Task: estimate the r2SCAN molecular dynamics result for one impact of a neutral 50 eV Ar atom on reconstructed bare β-Si3N4(0001) (incident normally, aim point 0.1 Å from the uppermost atom, N, path passing top-level N at 0.10 Å and Si 0.6 Å below the top at 1.47 Å, slab at 0 K) (remark: one trajectory, not a mean).
Answer: projectile–N d_min over the whole run 1.27 angstrom, projectile–Si d_min over the whole run 1.93 angstrom, maximum Si recoil energy in the slab 3.08 eV and maximum N recoil energy in the slab 21.69 eV